Simulation summary

defect complex V_O + 2 H near the heterointerface of an amorphous HfO₂ film on amorphous InGaZnO₄, 2.0 Å into the a-InGaZnO₄ from interface 2
functional: HISS
remark: one site in one model; the glass itself may hold the carrier; the passivant doesn't stay bonded at the defect; the same calculation in HSE06 missed its lab check
(+4/+2) charge transition level above the a-InGaZnO₄ VBM: 3.41 eV